{"formula": "KHgC₂N₂I", "sg": "Cmcm", "xc": "r²SCAN and r²SCAN+rVV10", "electronic permittivity": 3.38, "ionic permittivity": 8.68, "refractive index": 1.84, "birefringence": 0.151, "reflectance below the gap": 0.087, "electronic polarisability [Å³ per formula unit]": 17.7}
{"formula": "RuCaO₄", "sg": "P-1", "xc": "r²SCAN and HSE06", "electronic permittivity": 4.40, "ionic permittivity": 9.42, "refractive index": 2.10, "birefringence": 0.223, "reflectance below the gap": 0.126, "electronic polarisability [Å³ per formula unit]": 9.72}